KLi<sub>2</sub>LaBr<sub>6</sub> (potassium lithium lanthanum bromide) (R3); MACE-MPA-0 (machine-learned potential); modulus of rigidity (Hill average): 4.76 GPa; Young's modulus (Voigt–Reuss–Hill average): 12.84 GPa; single-crystal elastic constant C11: 24.52 GPa; single-crystal elastic constant C12: 16.15 GPa; single-crystal elastic constant C13: 6.97 GPa; single-crystal elastic constant C33: 20.16 GPa
PuRh<sub>3</sub> intermetallic (Pm-3m), +2% biaxial strain in the (110) plane; r2SCAN meta-GGA; calculated density: 14.36 g/cm^3; nearest-neighbor distance averaged over all atoms: 2.757 Å; shortest Pu–X distance (X in the first shell): 2.757 Å; maximum distance from Pu to its first-shell neighbors: 2.863 Å; strain perpendicular to the (110) plane: -1.765 %